[r2SCAN] Nb1 Se4 Ta2 in Pm: density of states within about 0.4 eV of the Fermi level = 0.385 states/eV per atom
[r²SCAN+rVV10] Cl7 F1 Ge2 Pb1 in Cm: mean electron effective mass = 1.13 m_e
[rev-vdW-DF2] Ni2 S1 Se3 in C2/m, (010)-plane biaxial strain: +0.75%: density of states within about 0.4 eV of the Fermi level = 0.504 states/eV per atom, energy relative to the unstrained cell = 0.682 meV/atom, mean in-plane stress, positive in tension = 0.952 GPa
[AM05+SOC] Cu1 Ni4 Pt3 in I4/mmm: net magnetic moment = 0.32 μB/atom
[r2SCAN] aluminum(I) oxide (Al₂O) in I4₁/amd, lattice fixed to that of Sc₂O: density of states within about 0.2 eV of the Fermi level = 0.291 states/eV per atom
[revTPSS] I1 Ni1 O6 Rb1 in P312, pressurized to 3 GPa: mean electron effective mass = 2.88 m_e
[PBEsol] Zn2Si2Bi3Sb in C2: density = 6.614 g/cm³, mean distance to the nearest neighbour = 2.639 Å, lattice constant a = 13.67 Å, lattice constant b = 6.221 Å, lattice constant c = 6.177 Å, β of the conventional cell = 116.5 °
[MACE-MPA-0 (machine-learned potential)] lithium barium orthosilicate (Li₂BaSiO₄) in I4̄2m, lattice fixed to that of Li₂BaGeO₄: bulk modulus = 62 GPa
[r2SCAN] AlNi7 in P2/m: volume = 10.8 Å³/atom
[r²SCAN+D3(BJ)] Nb1 S8 Ta2 Ti1 in P2/m: shortest distance from Nb to its first shell of neighbours = 2.476 Å, longest distance from Nb to its first shell of neighbours = 2.481 Å
[r2SCAN] F6 In1 Ni1 in R3̄, NSP calculation: density of states within about 0.4 eV of the Fermi level = 0.582 states/eV per atom
[r²SCAN+D3(BJ)] C20H14S2 in P21/c, at 1 GPa: calculated band gap = 1.08 eV